DFT results

compound & symmetry & system & functional & remark & electron effective mass [mₑ] \\
\hline
brownmillerite-type Sr$_2$In$_2$O$_5$ & - & - & DFT (PBEsol) & - & 0.30 \\
Ge2H6O2Te & Cmcm & - & HSE03 & - & 0.51 \\
Ag1 K5 O2 Po1 & P4/mmm & - & AM05 & - & 0.43 \\
Li3 O4 V1 & P2/c & - & GLLB-SC & - & 4.23 \\
Br1 Cl4 In1 K4 & Cm & - & AM05 & doubtful & 0.63 \\
vacancy-ordered double perovskite Rb₂PtCl₆ & - & biaxially strained by -0.5% in the (001) plane & HSE06 hybrid DFT & doubtful & 0.70 \\
FePSe & P21/c & -0.75% uniaxial strain along [001] & HSE06 hybrid DFT & - & 2.45 \\
C₆H₁₈AlCl₃N₂ & Pnma & uniaxially strained by -1% along [100] & r²SCAN+D3(BJ) & - & 1.18 \\